Simulation summary

- Rb3SbF6 (space group R3): r2SCAN formation energy -2.82 eV atom⁻¹
- Pb4H8N2S2 (space group C2/c): LDA electron effective mass m* 0.62 m_0
- Sb8S9 (space group R-3m), -1.6% uniaxial strain along [1-100]: r²SCAN+D3(BJ) volume 25.1 Å^3/atom
- ordered MnSe0.2Te0.8 (space group I-4m2), spins alternating (110) planes: HSE06 maximum site-projected spin moment 4.485 μ_B
- La2CdPtO6 (space group R-3), +1.2% uniaxial strain along [1-100]: PET-OMAD-S+D3(BJ) (machine-learned potential) volume 13.5 Å^3/atom
- Zr3GeO8 (space group I-42m), +1.6% uniaxial strain along [001]: r2SCAN computed direct band gap 4.785 eV
- W3Se3S2Te (space group Cm), +2.25% shear strain between [100] and [010]: rev-vdW-DF2 hole conductivity effective mass (directional harmonic mean) 0.875 m_0, median photon energy of the optical transitions 3.849 eV, elastic strain energy 2.501 meV per atom, τ_shear 1.731 GPa
- Mg5Lu (space group P4/mmm): r2SCAN N(E) within ~0.2 eV of EF 0.404 states/eV per atom
- BiAuF6 (space group Fm-3m): SevenNet-l3i5 (machine-learned potential) volume 20.9 Å^3/atom
- CaPt2As (space group I-42d): LDA N(E) within ~0.2 eV of EF 0.395 states/eV per atom
- CeLuK2F8 (space group P4/mmm): BEEF-vdW (remark: doubtful: it includes the strain energy of another functional's geometry) formation energy -3.73 eV atom⁻¹
- BaAl2HfO6 (space group R-3): TASK strong-absorption onset (α = 10 μm⁻¹) 7.209 eV, optical reflectance for 589 nm light 6.305 %, index of refraction at 589 nm 1.671, imaginary refractive index (589 nm) 0.000, index of refraction at 193 nm 1.923, imaginary refractive index (193 nm) 0.000
- SrLaRu2Pb2 (space group P4mm): AM05+SOC (remark: doubtful: the average over energy may be far from the value at the Fermi level itself, and can even change the other way) N(E) within ~0.2 eV of EF 0.817 states/eV per atom
- LiVSe2 (space group R3m), +1.5% biaxial strain in the (0001) plane, other dimensions held: mBJ hole conductivity effective mass (directional harmonic mean) 1.417 m_0
- P2S2Te (space group I4/mmm): PBEsol N(E) within ~0.2 eV of EF 0.290 states/eV per atom
- ordered LiIn0.5Ga0.5Se2 (space group I-42m): evGW0@PBEsol computed band-gap energy 1.86 eV
- ordered CdSnSe1.5Te0.5 (space group P4mm), on the lattice of Pb2Sn2Se3Te: PBEsol N(E) within ~0.2 eV of EF 0.139 states/eV per atom
- Rb2UO4 (space group I4/mmm): HSE06 computed band-gap energy 3.83 eV
- Y2SiCrO8 (space group I-4): PBEsol (remark: doubtful) hole conductivity effective mass (directional harmonic mean) 3.772 m_0
- Fe6BGe2 (space group P-62m): PBEsol K0 199 GPa
- Sc4Co2Sn5 (space group C2/m): PBEsol softest optical mode frequency at q = 0 (negative if unstable) 47.71 1/cm
- Hf4AgIn3 (space group I4/mmm): PET-OMat-S (machine-learned potential) softest optical mode frequency at q = 0 (negative if unstable) 75.27 1/cm
- Pb2Sn2HgS5 (space group Cm), Cm order with 14% unlike pairs: r2SCAN lattice parameter a 7.345 Å, b-axis length 4.200 Å, cell length c 16.77 Å, calculated density 6.504 g/cm³, nearest-neighbor distance averaged over all atoms 2.653 Å
- Ag2CuAu9 (space group C2/m), +1.5% biaxial strain in the (100) plane, other dimensions held: r2SCAN N(E) within ~0.4 eV of EF 0.261 states/eV per atom, elastic strain energy 6.918 meV per atom, mean in-plane stress σ∥ (positive = tensile) 4.105 GPa
- ordered Rb0.5K0.5Cu2Cl2I (space group Pm): SG4 formation energy -0.86 eV atom⁻¹
- WTa2Al8 (space group C2/m), -3% uniaxial strain along [001]: LDA (VWN) computed band-gap energy 0.00 eV
- ordered In0.125Ga0.625Al0.25P0.25As0.75 (space group Fmm2), -3% biaxial strain in the (001) plane: PBEsol hole conductivity effective mass (directional harmonic mean) 0.144 m_0, elastic strain energy 15.49 meV per atom, mean in-plane stress σ∥ (positive = tensile) -3.708 GPa
- ordered BeSn0.5Ge0.5P0.5As1.5 (space group P1), at 1.5 GPa: r²SCAN50 computed band-gap energy 3.29 eV
- Mo2NiCuAl6 (space group Amm2): PBEsol volume 14.0 Å^3/atom
- MgAl2Se2S2 (space group P-4): HSE06 volume 23.8 Å^3/atom
- Ta2Sn (space group P63/mmc): PBEsol N(E) within ~0.2 eV of EF 0.804 states/eV per atom
- SnGe (space group P63mc): LDA N(E) within ~0.2 eV of EF 0.028 states/eV per atom, Hill-averaged shear modulus GH 37.32 GPa, E_VRH 91.70 GPa, energy relative to the P21 phase -73.89 meV per atom, Voigt-Reuss-Hill Poisson ratio ν_VRH 0.228, HV (empirical estimate) 5.636 GPa